| formula | space group | functional | result |
|---|---|---|---|
| LaYSb | I4/mmm, tetragonal | r2SCAN+rVV10 | Fermi-level DOS including spin-orbit effects 0.71 per eV per atom |
| C11H16N2O5S | P-1 | r2SCAN+rVV10 | shortest O–S distance 1.52 Å |
| K<sub>3</sub>IrF<sub>6</sub> | P2<sub>1</sub>/c, monoclinic | HSE06 | calculated VBM–CBM gap 4.79 eV |
| Ca2Rh2GeSi | P4mm | r²SCAN | absorptive part ε<sub>2</sub> of the interband dielectric function averaged from 800 to 2500 nm 19 |
| Sr<sub>8</sub>AgBi<sub>5</sub> | I-4, tetragonal | r2SCAN+rVV10 | energy above hull (E<sub>hull</sub>) 19 meV per atom; E<sub>coh</sub> per atom 3.26 eV/atom; theoretical density 6.00 g cm⁻³; energy of formation including the spin-orbit interaction -0.992 eV/atom |
| La<sub>5</sub>MgZn<sub>4</sub> | P4/mmm, tetragonal | r²SCAN | resistivity–mean free path product along the worst axis 23.4 ×10⁻¹⁶ Ω m² |
| RbLaPd<sub>2</sub>H<sub>6</sub> | C2/c, monoclinic | r2SCAN + spin-orbit coupling | r²SCAN energy gap with spin-orbit interaction 1.10 eV |
| MnCo<sub>5</sub> | Cmmm, orthorhombic | r²SCAN | magnetization M 2.15 μB per atom |
| HfCu4ZnAl2 | R-3m | r²SCAN | volume-normalised absorption cross-section of a small spherical particle in water over 400–700 nm 15 μm²/μm³; volume-normalised absorption cross-section of a small spherical particle in water over 700–1350 nm 5.6 μm²/μm³ |
| Ac<sub>2</sub>NpO<sub>5</sub> | C2/c, monoclinic | r2SCAN+U | opposite-spin valence band edge below the VBM 1.77 eV; opposite-spin CBM relative to the overall CBM 0.12 eV |
| Gd<sub>6</sub>OsO<sub>12</sub> | R-3, rhombohedral | r²SCAN | calculated direct band gap 0.25 eV; calculated E<sub>g</sub> (with SOC) 0.27 eV |
| La6GeP2S3 | C2/m | r2SCAN+rVV10 | B<sub>0</sub> 78 GPa |
| RbLi2InBr6 | No. 148 | r2SCAN+rVV10 | mean net atomic charge of Rb from Bader analysis 0.87 e; mean net atomic charge of Li from Bader analysis 0.91 e; mean net atomic charge of In from Bader analysis 1.55 e; mean net atomic charge of Br from Bader analysis -0.71 e |
| FeAl(BO<sub>3</sub>)<sub>2</sub> | R-3, rhombohedral | r2SCAN+U | mean net atomic charge of Fe from Bader analysis 2.02 e; mean net atomic charge of Al from Bader analysis 2.61 e; mean net atomic charge of B from Bader analysis 2.43 e; mean net atomic charge of O from Bader analysis -1.58 e |
| CrAsTe | Pca2<sub>1</sub>, orthorhombic | HSE06 | calculated direct band gap 1.42 eV; calculated E<sub>g</sub> (with SOC) 1.03 eV |
| PuTcB<sub>2</sub> | Pnma, orthorhombic | r²SCAN | B<sub>0</sub> 189 GPa |
| Ba2Rh2In3 | C2/m | r²SCAN | occupation n_5p per Ba atom 5.9; centroid of the occupied Ba 5p PDOS (E<sub>F</sub> = 0) -13.88 eV; occupation n_4d per Rh atom 8.6; centroid of the occupied Rh 4d PDOS (E<sub>F</sub> = 0) -1.93 eV; occupation n_5s per In atom 1.3; centroid of the occupied In 5s PDOS (E<sub>F</sub> = 0) -5.68 eV |
| V5MoRu4 | P4/mmm | r²SCAN | ΔH<sub>f</sub> -0.30 eV/atom |
| LaCu<sub>2</sub>AlS<sub>4</sub> | I222, orthorhombic | r2SCAN shifted to the HSE06 gap | calculated absorption onset energy minus bandgap 0.54 eV; threshold energy for direct absorption of 10 per micrometer 2.42 eV; 589 nm absorption coefficient due to k-conserving transitions 2.9 per μm; limiting efficiency of a 0.5-micrometre-thick solar cell based on the direct absorption spectrum 20.1 % |
| Cu2GaO7SmSr2 | Ima2, No. 46 | r2SCAN+U | mean net atomic charge of Sr from Bader analysis 1.61 e; mean net atomic charge of Sm from Bader analysis 2.19 e; mean net atomic charge of Cu from Bader analysis 1.10 e; mean net atomic charge of Ga from Bader analysis 1.85 e; mean net atomic charge of O from Bader analysis -1.35 e |
| Mn<sub>4</sub>CrF<sub>10</sub> | R-3m, rhombohedral | HSE06 | calculated VBM–CBM gap 2.93 eV |
| Cu3FeCr8Se16 | P-4m2 | r²SCAN | atomic volume 20.1 Å^3/atom |
| La<sub>4</sub>SnAs<sub>2</sub>Se | P2/m, monoclinic | r2SCAN+rVV10 | interband contribution to ε<sub>2</sub> at 0.5 eV 23; interband contribution to ε<sub>2</sub> at 0.75 eV 20; interband contribution to ε<sub>2</sub> at 1 eV 13; interband contribution to ε<sub>2</sub> at 1.25 eV 10; interband contribution to ε<sub>2</sub> at 1.5 eV 9.0; interband contribution to ε<sub>2</sub> at 2 eV 7.4 |
| EuCuScSeS<sub>2</sub> | Cmcm, orthorhombic | r²SCAN | ΔH<sub>f</sub> -1.77 eV/atom |
| Y<sub>8</sub>ZnAl<sub>2</sub> | C2/m, monoclinic | r²SCAN | orbital-resolved DOS at E<sub>F</sub> for Y 4d (eV⁻¹ per Y atom) 0.90; orbital-resolved DOS at E<sub>F</sub> for Zn 3d (eV⁻¹ per Zn atom) 0.013; orbital-resolved DOS at E<sub>F</sub> for Al 3p (eV⁻¹ per Al atom) 0.24 |
| Li<sub>2</sub>SrZrCl<sub>8</sub> | P-1, triclinic | HSE06 | calculated direct band gap 4.54 eV; calculated E<sub>g</sub> (with SOC) 4.40 eV |
| LaAm<sub>3</sub>N<sub>4</sub> | Cmmm, orthorhombic | r²SCAN | interband contribution to ε<sub>2</sub> at 3 eV 8.1; interband contribution to ε<sub>2</sub> at 5 eV 3.4 |
| Mg<sub>2</sub>Zr | Cmcm, orthorhombic | r²SCAN | occupation n_4d per Zr atom 3.5; centroid of the occupied Zr 4d PDOS (E<sub>F</sub> = 0) -1.39 eV |
| K<sub>2</sub>MgZrMo<sub>4</sub>O<sub>16</sub> | C2/m, monoclinic | HSE06 | calculated E<sub>g</sub> (with SOC) 4.63 eV |
| Sc<sub>2</sub>InAlC | P4/mmm, tetragonal | r²SCAN | principal component of the electric field gradient at the carbon site 1.65 ×10²¹ V/m²; carbon electric field gradient (EFG) asymmetry parameter 0.00 |
| LaNi<sub>2</sub>Cu<sub>2</sub> | I4/mmm, tetragonal | r²SCAN | occupation n_3d per Cu atom 9.7; centroid of the occupied Cu 3d PDOS (E<sub>F</sub> = 0) -2.90 eV |
| Ba<sub>3</sub>Ni<sub>3</sub>Ga<sub>8</sub> | Immm, orthorhombic | r²SCAN | ħω_p 3.04 eV; √⟨v_F²⟩ 4.61 ×10⁵ m/s; product of resistivity and mean free path 26.5 ×10⁻¹⁶ Ω m²; minimum plasma frequency 2.72 eV; ω<sub>p</sub>,max 3.43 eV; resistivity scaling figure of merit ρλ for the best axis 20.8 ×10⁻¹⁶ Ω m² |